Computed values

diamond NV⁻ colour centre with strain components of (−1.5, +1.5, 0)% at a ¹³C concentration of 0.685% by VASP (PBE) and PyCCE -> C-13 Fermi contact constant AFC at C1 104 MHz, expected number of nuclear memories per defect 0.204, inhomogeneous spin coherence time 3.41 µs, T2 (Hahn echo) 1.43 ms